Calculated properties

Crystal, Space group, System, Method, Remark, Result
LiBaP, P63/mmc, -, MS2, doubtful: it includes the strain energy of another functional's geometry, E_f -1.04 eV per atom
PdHfSi2, Pmc21, "(010) surface plane, film thickness 13.9 Å", r2SCAN+rVV10+SOC, -, DOS within ~0.2 eV of EF 0.562 states/eV per atom
Sn3Ge3S4Se8, -, nanosheet, PBEsol, -, mean nearest-neighbour (NN) spacing 2.512 Å; thickness excluding van der Waals radii 3.202 Å; lattice parameter along the a axis 7.283 Å; unit-cell edge length b 9.598 Å; average distance from Sn to its 6 nearest neighbors 2.639 Å; average distance from Ge to its 6 nearest neighbors 2.530 Å
Ag3Te, P63/mmc, -, optB86b-vdW, doubtful: it includes the strain energy of another functional's geometry, E_f 0.04 eV per atom
AgRuZrSc, P4mm, "(110) surface plane, film thickness 9.0 Å", HSE06, doubtful: it includes the strain energy of another functional's geometry, γ_surf 1.49 J/m^2
Co3Rh2, P-6m2, "Ru_Rh (next to 6 Co and 6 Rh), 25% Ru substitution", PBEsol+DMFT, -, highest long-lived on-site d-electron moment in the paramagnetic (PM) phase 0.871 μB; largest equal-time local magnetic moment of any d shell 1.675 μB
AlMn3Cr2, P4/mmm, "Cu_Cr, 1 out of 8", PBEsol, -, DOS within ~0.4 eV of EF 0.904 states/eV per atom; electron spin polarization in an energy window around EF -15.50 %; cell spin magnetic moment 3.816 μB; maximum local spin moment 0.797 μB
Nb3ZrN4, P-6m2, "P_N (next to 6 Nb), 1 out of 16", HSE06, -, substitution energy E_sub 3.33 eV
2H-LiNbS2, P63/mmc, -, PBEsol+DMFT, -, highest long-lived on-site d-electron moment in the paramagnetic (PM) phase 0.019 μB; largest equal-time local magnetic moment of any d shell 1.651 μB
Be2SeTe, P-4m2, "neutral Be interstitial, 32-atom cell, from the pure elements", PBEsol, -, energy of formation 3.90 eV
Au2Pt, P-3m1, -, LDA, -, DOS within ~0.2 eV of EF 0.424 states/eV per atom; average Fermi velocity 8.048 10⁵ m/s
Mn2FeMoO6, R3, "Cl substituting for O (site 1 of 2), 1 in 24", PBEsol, doubtful, lattice parameter along the a axis 5.051 Å; unit-cell edge length c 14.27 Å; mean dopant–neighbour distance over the 4 closest atoms 2.363 Å; volume change per atom 4.235 %